1. gas-phase TaF₅···In(CH₃)₃ adduct formed prior to ligand exchange to Ta(CH₃)F₄ and In(CH₃)₂F, singlet state: ωB97X-D3(BJ) scissile Ta–F bond distance 1.88 Å, Mayer bond order of the Ta–F bond broken in the reaction 0.94, scissile In–C bond distance 2.16 Å, Mayer bond order of the In–C bond broken in the reaction 1.02, Ta–C separation for the bond created by the reaction 3.61 Å, Mayer bond order (MBO) of the Ta–C bond created during the reaction 0.06